## VAl3O6 (space group R3)
GGA-PBEsol results
largest atomic spin magnetic moment: 1.474 μB

## Fe2NiK4O6 (space group C2/m)
PBE+U results
largest atomic spin magnetic moment: 2.980 μB